- In vacancy near the Al2O3/As-terminated In0.5Ga0.5As(001) interface, 5.4 Å into the In0.5Ga0.5As from interface 2, the lower As-terminated (001) face of In0.5Ga0.5As against Al2O3, at a site bonded to 4 As: HSE (remark: one site in one model; a metastable level; this method missed its lab check) energy of the 0/-1 transition level relative to the valence-band edge of In0.5Ga0.5As 0.08 eV, thermodynamic transition level (0/-1), energy below the conduction band edge of In0.5Ga0.5As 0.44 eV, (0/-1) charge transition level above the a-Al2O3 VBM 3.67 eV, trap depth below the conduction band of amorphous Al2O3, 0/-1 transition 1.77 eV